{"compound": "titanium niobium silicide (TiNbSi4)", "space_group": "No. 38", "method": "DFT-PBEsol", "average volume per atom [Å³ per atom]": 14.3}
{"compound": "ordered Mg0.2Zn0.8S", "space_group": "No. 160", "method": "PET-OMat-S (machine-learned potential)", "compression modulus [GPa]": 66}